Calculated properties

- clean (001) surface of monoclinic ZrO₂, ordered monolayer of the amine C4H11N (R-NH2 → RNH2*, R = butyl), 2.48 molecules per nm², 2 per cell: BEEF-vdW on rev-vdW-DF2 geometries (remark: not checked against measurements; the surface may rebuild to a lower form; includes a rearrangement of the surface) grafting energy per molecule from the vapour onto the ungrafted surface (favourable when negative) -1.39 eV
- bare AlN(10-10), ordered monolayer of the phosphonic acid C12H24F3O3P (R-PO(OH)2 → RPO3H* + H*, R = 12,12,12-trifluorododecyl, H* on a surface anion), 3.24 molecules per nm², 1 per cell: optB88-vdW on rev-vdW-DF2 geometries (remark: not checked against measurements; protons moved, so the layer isn't quite the equation's product) grafting energy per molecule from the vapour onto the ungrafted surface (favourable when negative) -8.06 eV
- bare Cu(100) substrate, ordered monolayer of the phosphonic acid C12H24F3O3P (R-PO(OH)2 → RPO3H* + ½ H2, R = 12,12,12-trifluorododecyl), 3.16 molecules per nm², 1 per cell: optB88-vdW on rev-vdW-DF2 geometries (remark: not checked against measurements) grafting energy per molecule from the vapour onto the ungrafted surface (favourable when negative) -3.04 eV
- bare tetragonal SrTiO3(001), SrO-ended, ordered monolayer of the phosphonic acid C12H27O3P (R-PO(OH)2 → RPO3H* + H*, R = dodecyl, H* on a surface anion), 4.95 molecules per nm², 3 per cell: rev-vdW-DF2 (remark: not checked against measurements) grafting energy per molecule from the vapour onto the ungrafted surface (favourable when negative) -3.65 eV, area-normalised energy of reaction between the uncoated substrate and the vapour (negative when exothermic) -18.1 eV/nm²
- bare Nb(110), ordered monolayer of the amine C8H19N (R-NH2 → RNH2*, R = octyl), 5.21 molecules per nm², 2 per cell: rev-vdW-DF2 (remark: not checked against measurements) grafting energy per molecule from the vapour onto the ungrafted surface (favourable when negative) -1.43 eV, area-normalised energy of reaction between the uncoated substrate and the vapour (negative when exothermic) -7.5 eV/nm², surface work function prior to functionalisation 4.69 eV
- uncoated rutile-phase GeO₂(110), ordered monolayer of C6H6O (R-OH → RO* + H*, R = phenyl, H* on a surface anion), 2.8 molecules per nm², 1 per cell: rev-vdW-DF2 (remark: not checked against measurements; sensitive to the slab's thickness) grafting energy per molecule from the vapour onto the ungrafted surface (favourable when negative) -1.73 eV, area-normalised energy of reaction between the uncoated substrate and the vapour (negative when exothermic) -4.8 eV/nm²
- bare Au(111) substrate, ordered monolayer of the phosphonic acid C10H6F17O3P (R-PO(OH)2 → RPO3* + H2, R = 1H,1H,2H,2H-perfluorodecyl), 2.75 molecules per nm², 1 per cell: BEEF-vdW on rev-vdW-DF2 geometries (remark: not checked against measurements; without the herringbone reconstruction) grafting energy per molecule from the vapour onto the ungrafted surface (favourable when negative) 0.77 eV, surface work function prior to functionalisation 5.37 eV
- uncoated rutile-phase TiO₂(110), ordered monolayer of the thiol C11H22S (R-SH → RS* + H*, R = undec-10-enyl, H* on a surface anion), 5.23 molecules per nm², 2 per cell: rev-vdW-DF2 (remark: not checked against measurements; sensitive to the slab's thickness; not every molecule is bonded to the surface; protons moved, so the layer isn't quite the equation's product) grafting energy per molecule from the vapour onto the ungrafted surface (favourable when negative) -1.41 eV, area-normalised energy of reaction between the uncoated substrate and the vapour (negative when exothermic) -7.4 eV/nm²